Ge–Si bond oxidation in Ge(SiH3)(OH)F-SiH3 (SiGe model cluster) by aqueous HO2⁻, with 3 extra water molecules treated explicitly, 1 mol L⁻¹ etchant, oxidation via a multistep mechanism by r2SCAN-D4/SMD//B3LYP-D4 (remark: this method missed its lab check; no saddle was found, so a constrained structure stands in for it) => ΔG‡(TS1) vs. separated reactants (Si–O formation, 25 °C) 11.1 kJ/mol, Gibbs energy of the Ge–Si cleavage transition state (TS2) at 25 °C measured from the reactants at infinite separation 2.3 kJ/mol
SiH3N(CH3)2* → N(CH3)2* + SiH3* on Ta-precovered, Si-terminated TaSi2(10-12) (17.7 Ta/nm²), slab cell with a surface area of 1.53 nm² by r2SCAN+rVV10//rev-vdW-DF2 (remark: the same calculation in rev-vdW-DF2 missed its lab check on clean surfaces' barriers; an adsorbed state may be short-lived; it may split as it lands; the layer has a lower arrangement that the search missed; further bonds break past the saddle) => barrier height from the adsorbed reactant to the transition state 0.16 eV
a-InGaO (In:Ga = 1:2), Ga atom (neighbours O at 1.81, 1.88 and 1.94 Å; H at 1.53 Å; nearest metal Ga at 3.04 Å; 1.53 Å from the defect) at an O vacancy holding two H (charge 0; as two H on metals; the missing O was bonded to 2 Ga; nearest metals Ga at 1.7 Å, Ga at 1.9 Å, Ga at 2.6 Å, In at 3.4 Å and In at 3.5 Å) by HSE06 on r2SCAN geometries (remark: such values missed their lab check; a learned potential made the glass; includes a lasting rearrangement of the glass) => ⁷¹Ga quadrupole coupling constant (C_Q) -33.9 MHz, quadrupolar asymmetry parameter ηQ 0.74
amorphous In-Zn oxide (In:Zn = 2:1), In atom (bonded to 5 O; to 6 O without the defect; 2.10 Å from the defect) at an O vacancy with one H 3.1 Å away (charge -1; as H on metal; the missing O was bonded to 3 In; the metals nearest to the vacant site are In at 1.5 Å, In at 2.1 Å, In at 2.4 Å, Zn at 2.4 Å and In at 3.6 Å) by LAK on r2SCAN geometries (remark: such values missed their lab check, which had only other elements; a learned potential made the glass; it may ionize in a larger cell; metals trap two of the electrons, and in HSE06 such forms are almost never as stable as charge +1; includes a lasting rearrangement of the glass) => quadrupole coupling constant C_Q of ¹¹⁵In -270 MHz
bare monoclinic ZrO2(-111), F atom (in F3S; bonded to S, and to Zr of the surface; F-S 1.81 Å, F-surface Zr 2.29 Å) of reacted SF4 (split into F3S (on O and Zr) and F (on Zr)), coverage 0.75 per nm² by r2SCAN on r2SCAN+rVV10 geometries (remark: other products may be lower) => ground-state partial charge on F from Bader analysis -0.64 e, Bader charge on F in the core-hole state, including the charge of the hole 0.02 e, gain in QTAIM electron population of the adsorbate due to the core hole (exaggerates the charge transfer) 0.26
bulk BaF2 crystal [Fm-3m], etch reaction BaF2(s) + 2 CO(g) → BaF2(CO)2(g) by RPBE//r2SCAN+rVV10 (remark: only r2SCAN+rVV10 has a lab check's verdict) => overall energy of reaction per atom etched 2.55 eV
reaction of [WO2(C2O4)(OH)(H2O)]⁻ with C2H2O4 in water to give [WO2(C2HO4)(C2O4)(H2O)]⁻ and H2O, ligand, in any protonation state: oxalate by ωB97M-V/SMD//B3LYP-D4 with 12 explicit outer waters (remark: not checked against measurements, and ωB97M-V/SMD's mean absolute error on binding constants is 2.5 log units; a structure keeps a stray imaginary mode; a species may have a lower form) => log_10 K (25 °C) -6.4, standard Gibbs energy of reaction (ΔrG°) at 25 °C 36.3 kJ/mol
F-terminated Si(111) (one F per top Si atom) with 5.2 F per nm² additionally adsorbed, 1.15 nm² slab cell by HSE06//r2SCAN+rVV10 (remark: a rebuilt layer, which a real surface needn't reach; r2SCAN+rVV10 missed its lab check on level shifts) => vacuum level shift relative to the unmodified surface, referenced to the electrostatic potential deep in the slab -0.23 eV
gas-phase dissociation Ni(CO)3(py)⁻ (in loosely held pieces) → Ni(CO)2(py)⁻ + CO, py: pyridine by ωB97M-V//ωB97X-D3(BJ) (remark: not checked against measurements) => fragmentation energy at 0 K 0.96 eV
the gas-phase abstraction Al(CH3CH(CH3)O)(CH3)2 + F → Al(CH3C(CH3)O)(CH3)2 + HF by ωB97X-D3(BJ) => Hirshfeld partial charge on the Al atom of the first product 0.62 e, F–H internuclear separation for the new bond in the second-listed product 0.93 Å, Mayer bond order of the new F-H bond in the second product 0.97, Hirshfeld charge of the fluorine atom in the second product -0.22 e
SiICH3 adsorbed on the TiSi2 (131) facet terminated by silicon and titanium (C54 structure, a axis shortest, c axis longest) by rev-vdW-DF2 (remark: this method missed its lab check) => ΔE_form (ref. CH4(g), SiH4(g), HI(g), H2(g)) -1.95 eV
monoclinic HfO2(-111) hydroxylated to 2.3 terminal OH/nm² and 2.3 bridging OH/nm², reaction OH* + H2O2 → OOH* + H2O (surface group's replacement), A_cell = 1.31 nm² by r2SCAN+rVV10 (remark: not checked against measurements; the reference surface relaxed to a lower form; the surface rearranged as it relaxed) => reaction energy after byproduct desorption, relative to the separated reactants -0.27 eV, net energy change from isolated reactants to isolated products at the most favorable site examined -0.43 eV, ΔE (separated reactants → adsorbed products, before desorption) -1.40 eV, E_des of the gas-phase product 1.13 eV
SiCl2* → SiCl* + Cl* on Si-terminated Mo3Si(110) with 14.8 Si/nm² preadsorbed, slab cell with a surface area of 1.35 nm² by harmonic transition-state theory on optB88-vdW//rev-vdW-DF2 (remark: the same calculation in rev-vdW-DF2 missed its lab check on clean surfaces' barriers; an adsorbed state may be short-lived; the layer has a lower arrangement that the search missed) => lg(k_fwd/s⁻¹) at 200 °C 7.0, lg(k_fwd/s⁻¹) at 300 °C 7.9, lg(k_fwd/s⁻¹) at 400 °C 8.6
silicon dangling bond with two O back-bonds and one Si back-bond near the SiO2/Si(110) interface, 1.4 Å into the amorphous SiO2 from interface 1, total charge 0, reaction: Si• + NH3 → Si-NH2 + H by r2SCAN+rVV10 (remark: one path at one site in one model; the bonds that change differ from those named; the released atom ends up bonded, not free; only one step of a longer route, starting from an intermediate; not checked against measurements) => saddle-point energy relative to the neutral dangling bond and NH3 at infinite separation 0.04 eV
adsorbate-free Mo(110), band of the umbrella of CH3 bonded to N (2 modes per cell) at the reacting site before the step NMe2* → NMe* + CH3* (earlier: NMe2 is adsorbed alone), 1.1 nm² per periodic cell by DFT-PBEsol (remark: not checked against measurements) => IIR per cell (E ⊥ surface) 1.7 km/mol
hydroxylated α-Al2O3(0001) (15.3 bridging OH/nm²), band of the Hf-O stretch of O bonded to two Al and Hf (mixed with the Al-O stretch of O bonded to two Al and Hf; one mode per cell) at the reacting site after the step O-H* + HfCl4 → O-HfCl3* + HCl, 1.4 nm² per periodic cell by DFT-PBEsol (remark: the product may have lower forms) => ⟨d⟩ of the stretching bonds 1.979 Å
bare Ag(111) substrate, ordered monolayer of the phosphonic acid C6H7O3P (R-PO(OH)2 → RPO3H* + ½ H2, R = phenyl), 1-molecule cell, 3.47 molecules/nm² by BEEF-vdW on rev-vdW-DF2 geometries (remark: not checked against measurements) => SAM formation energy per molecule vs the unfunctionalized surface and gas-phase precursor (negative if exothermic) -0.97 eV, substrate work function before coating 4.68 eV
4H-silicon carbide [P6_3mc], P substitutional on C paired with a Be substitutional on Si, ground-state structure at each charge state q by DFT (r2SCAN) (remark: the spin is unsure; not checked against measurements) => V_rel (q = +1, EF = VBM) 7.6 Å3, Ω_rel for q = +1 with EF at the conduction-band minimum 7.9 Å3, dE_f/dε_∥ ((001) biaxial strain, tension positive, charge state +1, EF = E_VBM) -163 meV/%, lowest slope of formation energy vs. tensile strain among defect orientations, uniaxial stress along [100], charge +1, Fermi level at the valence band maximum -166 meV/%, upper limit over orientations of the formation energy vs. tensile strain slope, uniaxial stress along [100], charge +1, Fermi energy at the valence band edge -15 meV/%
a-InGaO (In:Ga = 1:1), O atom (bonded to 3 Ga; 2.73 Å from the defect) at an O vacancy (charge +2; the missing O was bonded to 1 In and 3 Ga; nearest metals Ga at 2.2 Å, Ga at 2.3 Å, Ga at 2.3 Å, In at 2.7 Å and Ga at 3.0 Å) by LAK on r2SCAN geometries (remark: such values missed their lab check; a learned potential made the glass) => nuclear quadrupole coupling constant C_Q of ¹⁷O 5.78 MHz
the reaction HCOOH* → HCOO* + H* on Ir(111) precovered with 2.9 CH2CHCH2 per nm², 1.03 nm² cell by harmonic transition-state theory on RPBE//rev-vdW-DF2 => 300 °C reverse rate constant per site at unit coverages, log10(k/s⁻¹) 10.0
amorphous InGaZnO4 with an amorphous Al2O3 overlayer, Zn atom (bonded to 4 O at 1.96 to 2.02 Å; 2.5 Å from the defect's centre; 3.9 Å into the amorphous InGaZnO4 from the interface) at an O vacancy with added H (charge +3; 1.6 Å into the amorphous InGaZnO4 from the interface) in a stack by HSE06 ΔSCF (remark: atoms' shifts narrowly missed their lab check; one small model of the interface; includes a wider rearrangement of the stack; an unsure alignment; atoms move off their sites; the passivant doesn't stay bonded at the defect) => zinc 2p binding energy minus its average over the interior of the amorphous InGaZnO4 lacking the defect 1.17 eV
WO2Cl2(g) + HN(CH3)2(g) → WO2(N(CH3)2)Cl(g) + HCl(g) by r2SCAN-D4//ωB97X-D3(BJ) (remark: the same calculation in ωB97M-V missed its lab check on transition metals' reaction enthalpies) => enthalpy of reaction at 298 K 10.2 kJ/mol
ZB gallium arsenide, As self-interstitial, overall spin moment 0 μB when the defect charge is +1, 1 μB when it is 0, metastable arrangement when it is 0 by DFT (r2SCAN) (remark: one vibration describes it poorly; from an extrapolated curve; such barriers missed their lab check, and real ones can be far lower) => Marcus activation energy for electron capture by the defect in charge state +1 0.09 eV, ΔEb for h⁺ capture (Marcus), initial charge state 0 0.01 eV
CH3CHOH(ad) on a Ru(0001) slab preloaded with 2.5 acac ligands per nm², 1.59 nm² cell, acac: acetylacetonate by RPBE//rev-vdW-DF2 (remark: the same calculation in rev-vdW-DF2 missed its lab check on clean surfaces; the clean surface's cell may differ in width) => ΔE_ads relative to the clean surface (positive = weaker adsorption) 0.35 eV